{"formula": "Au₃BiCa₂", "sg": "P6/mmm", "xc": "PET-OMAD-S (machine-learned potential)", "stiffness matrix element C44 [GPa]": 20.94, "Poisson's ratio (Voigt–Reuss–Hill average)": 0.352}
{"formula": "Ba₃O₉Sc₄", "sg": "R3̄m", "xc": "SevenNet-l3i5 (machine-learned potential)", "stiffness matrix element C44 [GPa]": 38.35, "Poisson's ratio (Voigt–Reuss–Hill average)": 0.283}